Antisite S on the Cd sublattice (S_Cd) in Cd₅TeS₄ (I4̄m2) (4e Wyckoff site, (x, y, z) = (0, 0, 0.19)) was studied in r2SCAN+rVV10 with HSE06 band edges, where its no. of unpaired e⁻ (charge +1) equals 1, its no. of unpaired e⁻ (charge 0) equals 0.00 and its no. of unpaired e⁻ (charge -2) equals 0.00.

A vacant Nb site (Va_Nb) in Pd₃Nb₂Se₈ (Pbam) was studied in r2SCAN with HSE06 band edges, where its no. of unpaired e⁻ (charge +1) equals 0.00, its no. of unpaired e⁻ (charge 0) equals 1 and its no. of unpaired e⁻ (charge -1) equals 0.00.

A substitutional S impurity at the F site (S_F) in burpalite (ZrCaNa₂Si₂O₇F₂) (4e Wyckoff site, (x, y, z) = (0.37, 0.13, 0.99)) was studied in r2SCAN with HSE06 band edges (remark: further charges may be stable), where its no. of unpaired e⁻ (charge +3) equals 0.00, its no. of unpaired e⁻ (charge +1) equals 0.00, its no. of unpaired e⁻ (charge 0) equals 1 and its no. of unpaired e⁻ (charge -1) equals 0.00.

Cr on Hg's site in beta-HgS (F-43m) was studied in r2SCAN+rVV10 with HSE06 band edges (remark: further charges may be stable), where its no. of unpaired e⁻ (charge +2) equals 2 and its no. of unpaired e⁻ (charge +1) equals 3.

Within r2SCAN with HSE06 band edges, a substitutional N impurity at the O site (N_O) in CaOHCl (P6₃mc) is found to have a no. of unpaired e⁻ (charge +3) of 0.00, a no. of unpaired e⁻ (charge +2) of 1, a no. of unpaired e⁻ (charge +1) of 0.00, a no. of unpaired e⁻ (charge 0) of 1 and a no. of unpaired e⁻ (charge -1) of 0.00.

Within r2SCAN+rVV10 with HSE06 band edges, a vacant Mg site (Va_Mg) in Mg₂TeSe (I4̄2d) is found to have a no. of unpaired e⁻ (charge +2) of 0.00, a no. of unpaired e⁻ (charge 0) of 0.00, a no. of unpaired e⁻ (charge -1) of 1 and a no. of unpaired e⁻ (charge -2) of 0.00.

Within r2SCAN with HSE06 band edges, a substitutional Al impurity at the Zn site (Al_Zn) in Zn₂MoO₇Te (P2₁) (Wyckoff position 2a (0.02, 0, 0.26)) is found to have a no. of unpaired e⁻ (charge +1) of 0.00, a no. of unpaired e⁻ (charge 0) of 1 and a no. of unpaired e⁻ (charge -1) of 0.00.

Within r2SCAN with HSE06 band edges, a substitutional F impurity at the O site (F_O) in HgCu₂O₄ (I4₁/a) is found to have a no. of unpaired e⁻ (charge +1) of 0.00 and a no. of unpaired e⁻ (charge 0) of 1.

Within r2SCAN+rVV10 with HSE06 band edges, a H interstitial (Hᵢ) in RbCs₂Ge₂Br₇ (C2/m) is found to have a no. of unpaired e⁻ (charge +1) of 0.00, a no. of unpaired e⁻ (charge 0) of 1 and a no. of unpaired e⁻ (charge -1) of 0.00.

Interstitial Bi in BaMg2Bi2 (P-3m1) was studied in r2SCAN+rVV10 with HSE06 band edges (remark: further charges may be stable), where its no. of unpaired e⁻ (charge +3) equals 0.00, its no. of unpaired e⁻ (charge +2) equals 1, its no. of unpaired e⁻ (charge +1) equals 0.00, its no. of unpaired e⁻ (charge 0) equals 1 and its no. of unpaired e⁻ (charge -1) equals 0.00.

Within r2SCAN with HSE06 band edges, antisite Hf on the Ca sublattice (Hf_Ca) in Ti₂HfCaO₇ (P1̄) (Wyck. 2i, x/a = 0.25, y/b = 0.5, z/c = 0.5) (remark: further charges may be stable) is found to have a no. of unpaired e⁻ (charge +2) of 0.00 and a no. of unpaired e⁻ (charge +1) of 1.

Within r2SCAN+rVV10 with HSE06 band edges, a substitutional Bi impurity at the Pb site (Bi_Pb) in Ti₃Pb₂O₈ (C2/m) (remark: further charges may be stable) is found to have a no. of unpaired e⁻ (charge +1) of 0.00, a no. of unpaired e⁻ (charge 0) of 1 and a no. of unpaired e⁻ (charge -1) of 0.00.